First-principles data

Task: estimate the HSE06//r2SCAN+rVV10 result for a single Ru adatom on clean GaAs(110) (remark: the same calculation in r2SCAN+rVV10 missed its lab check on barriers; the adatom is metastable, as it's lower once it enters or rearranges the surface; it may sink or react before it hops; it lies within the top layers, so is no ordinary adatom; the saddle lies beneath the surface; functionals disagree on its spin).
Answer: hopping diffusion barrier in the second easiest direction 1.284 eV

Task: estimate the r2SCAN+rVV10 result for a lone Ti adatom on the bare (010) face of NiSi (space group No. 62 in the Pnma setting, b shortest) (remark: this method missed its lab check on barriers; the adatom is metastable, as it's lower once it enters or rearranges the surface; it may sink or react before it hops; probably depends on the cell's size; the thin slab distorts; the surface is metastable, as it has a lower form).
Answer: hopping diffusion barrier in the second easiest direction 1.539 eV

Task: estimate the PBEsol result for an isolated N atom on the clean (101) surface of anatase-phase TiO2 (remark: the same calculation in r2SCAN+rVV10 missed its lab check on barriers).
Answer: hopping diffusion barrier in the second easiest direction 2.712 eV